At the DD-RSH-CAM level, As on Se's site in rhombohedral Bi2Se3 in R-3m (on the 6c site with 3 Bi neighbours at a mean 2.85 Å) shows a distance from the As atom to its nearest neighbour, Se (charge +5) of 2.38 Å and a displacement of the As atom from the lattice site (charge +5) of 1.69 Å.